Simulation summary

Formula; Space group; Theory; Calculated VBM–CBM gap [eV]
TlNbSe3; P63mc; r²SCAN+rVV10; 0.00
ordered In0.5Al0.5F3; Imma; DFT-HSE06; 7.72